First-principles data

crystal & case & theory & ionisation energy [eV] \\
\hline
tungsten molybdenum sulfide (WMo2S6) & nanosheet, isotropic in-plane strain of +4.5% & PBEsol & 5.68 \\
Ge2Bi2Se5 & sheet, +0.5% biaxial strain in its plane & sX-LDA & 6.10 \\